First-principles data

Calculations on the reaction 3 Ir(CH2CHCH2)(CO)3(g) + 10 SiH3Cl(g) → Ir3Si5(s) + 3 CH3CHCH2(g) + 5 SiCl2(g) + 9 CO(g) + 27/2 H2(g) with r2SCAN+rVV10//rev-vdW-DF2 (remark: this method missed its lab check, putting depositions too far uphill) yield a reaction energy (electronic) of 6.63 eV, a Gibbs reaction energy at 200 °C, all gases at 1 bar each of -4.94 eV, a Gibbs reaction energy at 300 °C, all gases at 1 bar each of -7.14 eV and a Gibbs reaction energy at 400 °C, all gases at 1 bar each of -9.34 eV.
Calculations on one H2 molecule in ZrO2 with an amorphous structure (at the bottleneck of one simulation cell, within a ring of 4 Zr and 4 O, centered 1.66 Å from the nearest atom of the unperturbed glass, shortest contact H···O 1.57 Å) with r2SCAN+rVV10 (remark: not checked against measurements; a learned potential made the glass; for the intact gas, which may also react with the glass) yield an Ea for permeation (highest transition state on the easiest route through the glass vs. the free gas) of 2.06 eV, a diffusion barrier (highest point on the lowest-barrier path through the glass, relative to the lowest-energy site) of 1.73 eV and a permeation-barrier zero-point correction ΔE_ZPE of 0.20 eV.
With DD-RSH-CAM, we obtain for the Li_i defect in ZnO (zinc monoxide) a r_min(Li–O), charge state q = +1 of 1.90 Å.
Calculations on the reaction O-[C3H9Si]* + MoCp2H2 → O-MoH(C5H5)2* + [C3H9Si]H (MoCp2H2 = bis(cyclopentadienyl)dihydridomolybdenum) at a full inhibitor layer of (dimethylamino)trimethylsilane (bound by SiMe3(NMe2) + H* → SiC3H9* + C2H7N; 2.7 per nm²) on a-Al2O3 (7.2 OH/nm²) (in-plane cell area 1.11 nm², pressure of the gas 10 Pa) with transition-state theory on HSE06-D3(BJ)//r2SCAN+rVV10 (remark: not checked against measurements; from a constrained structure, not a true saddle; one patch of a glass that a learned potential made; the slab has a lower form; with estimated vibrations) yield a kB T² d ln k/dT for the reaction from the adsorbed state at 250 °C of 3.58 eV, a base-10 logarithm of the unimolecular rate constant from the adsorbed state in s⁻¹ at 250 °C of -22.3, a log10 of the backward rate constant (s⁻¹) at 250 °C of -4.1 and a log10 of the reaction probability at 250 °C of -33.3.